Calculated properties

BaTiO3 (perovskite, 8 f.u. cell, 1 Bi in place of Ba, 1 Sc in place of Ti) (1 SQS cell, stress = 0) was studied in r²SCAN+rVV10 (remark: not checked against measurements), where its relative energy ΔE referenced to 0.875 perovskite BaTiO3 and 0.125 perovskite BiScO3 equals 15.0 meV per formula unit.